1. Cl/Si(100) at a coverage of 1.7 nm⁻² (substrate initially bare with p(2×2) buckled dimers), recoil ejection of SiCl from the surface, SiCl group with 3 Si–Si bonds to the solid and its Si at 1.93 Å below the outermost atom, launched as a whole with 9.227 eV along the outward normal, 1.18 nm² surface cell, T = 0 K, single trajectory: r²SCAN molecular dynamics force pulling the SiCl back (at 9.84 fs) 3.36 eV/Å, force pulling the SiCl back (at 20.49 fs) 4.52 eV/Å, force pulling the SiCl back (at 34.32 fs) 3.18 eV/Å, force pulling the SiCl back (at 50.8 fs) 1.89 eV/Å, force pulling the SiCl back (at 68.78 fs) 1.81 eV/Å, force pulling the SiCl back (at 90.39 fs) 1.27 eV/Å